First-principles data

Compound, System, Theory, Remark, Result
gas-phase reaction B(CH2Ph)Cl2 → BCl2 + CH2Ph, -, CCSD(T)//PBE0-D3(BJ), not checked against measurements, BDE_298 382.6 kJ/mol
gas-phase reaction GaEt → Ga + Et, -, ωB97M(2)//PBE0-D3(BJ), not checked against measurements, BDE_298 239.2 kJ/mol
gas-phase reaction Si(NMe2)3(Me-amd) → Si(NMe2)3 + Me-amd, "Me-amd: N,N'-dimethylacetamidinato", CCSD(T)//PBE0-D3(BJ), not checked against measurements; the program warned about an electronic state, BDE_298 434.7 kJ/mol
gas-phase reaction SnH3(NH2) → SnH2(NH2) + H, -, ωB97M-V//PBE0-D3(BJ), -, BDE_298 303.8 kJ/mol; reaction free energy at 298 K and 1 bar 271 kJ/mol; reaction free energy at 500 K and 1 bar 247 kJ/mol; reaction free energy at 700 K and 1 bar 223 kJ/mol
the gas-phase reaction Sn(NMe2)3(OH) → Sn(NMe2)3 + OH, -, r2SCAN-D4//PBE0-D3(BJ), not checked against measurements, BDE_298 322.1 kJ/mol
gas-phase reaction GeCl2 → GeCl + Cl, -, CCSD(T)//PBE0-D3(BJ), -, BDE_298 387.1 kJ/mol
gas-phase reaction InMe2(acac) → InMe(acac) + Me, acac: acetylacetonato, ωB97M-V//PBE0-D3(BJ), not checked against measurements, BDE_298 280.5 kJ/mol; reaction free energy at 298 K and 1 bar 234 kJ/mol; reaction free energy at 500 K and 1 bar 200 kJ/mol; reaction free energy at 700 K and 1 bar 167 kJ/mol
gas-phase reaction SnF3 → SnF2 + F, -, ωB97M(2)//PBE0-D3(BJ), -, BDE_298 250.4 kJ/mol